Calculated properties

Crystal & Case & Theory & Remark & Result \\
\hline
(2×1)-reconstructed Si$_{0.5}$Ge$_{0.5}$(100) with each dimer atom capped by one H & reaction Ge-H* + MoCl5 → Ge-MoCl4* + HCl, surface cell area 1.22 nm² & rev-vdW-DF2//r²SCAN+rVV10 & not checked against measurements; one random arrangement of the alloy & reaction energy before product desorption, relative to the separated reactants -0.59 eV; reaction energy between isolated reactants and isolated products -0.50 eV; reaction energy for desorption of the gaseous product 0.09 eV \\
a-HfO$_2$ with an OH site density of 6.7 sites/nm² & reaction O-[C3H9Si]* + HfCp(OMe)3 → O-Hf(C5H5)(OMe)2* + [C3H9Si]OMe (HfCp(OMe)3 = (cyclopentadienyl)trimethoxohafnium) at a full inhibitor layer of (dimethylamino)trimethylsilane (bound by SiMe3(NMe2) + H* → SiC3H9* + C2H7N; 2.5 per nm²), less one molecule per cell,, surface cell area 1.19 nm² & rev-vdW-DF2//r²SCAN+rVV10 & not checked against measurements; one patch of a glass that a learned potential made & reaction energy before product desorption, relative to the separated reactants -0.82 eV; reaction energy between isolated reactants and isolated products -0.92 eV \\
amorphous SiO$_2$ functionalized with 4.1 Si-CH$_3$ groups per square nanometer & reaction RuCp2 → Ru(C5H5)* + C5H5* (opening one of the surface's Si-O bonds; RuCp2 = bis(cyclopentadienyl)ruthenium), surface cell area 1.45 nm² & optB88-vdW//r²SCAN+rVV10 & not checked against measurements; may include the release of crowding strain; one patch of a glass that a learned potential made; the slab may have a lower form & reaction energy before product desorption, relative to the separated reactants 3.36 eV \\
clean Ru(0001) & reaction Ru(tmm)(CO)3 → Ru(tmm)(CO)2* + CO* (Ru(tmm)(CO)3 = tricarbonyl(trimethylenemethane)ruthenium) at a full inhibitor layer of acetone (bound by acetone → C3H5O* + ½ H2; 4.4 per nm²), less one molecule per cell,, surface cell area 1.57 nm² & optB88-vdW//r²SCAN+rVV10 & not checked against measurements; the inhibitors move aside, over an unknown barrier & reaction energy before product desorption, relative to the separated reactants -1.63 eV \\